DFT results

Within r²SCAN+rVV10, Ba2ZnSbN in P21/m is found to have a root-mean-square displacement of antimony atoms along a at 298 K of 0.096 angstrom, a Sb rms displacement from equilibrium along b, ⟨u_b²⟩^(1/2), at 298 K of 0.090 angstrom, a root-mean-square displacement of antimony along the c axis at 298 K of 0.114 angstrom, a root-mean-square displacement of nitrogen atoms along a at 298 K of 0.100 angstrom, a N rms displacement from equilibrium along b, ⟨u_b²⟩^(1/2), at 298 K of 0.116 angstrom and a root-mean-square displacement of nitrogen along the c axis at 298 K of 0.139 angstrom.
SrAl2Si2O8 in P-3c1 was studied in r²SCAN, where its Sr root mean square displacement (1D RMSD) at 298 K equals 0.094 angstrom, its Al root mean square displacement (1D RMSD) at 298 K equals 0.073 angstrom, its Si root mean square displacement (1D RMSD) at 298 K equals 0.071 angstrom and its O root mean square displacement (1D RMSD) at 298 K equals 0.093 angstrom.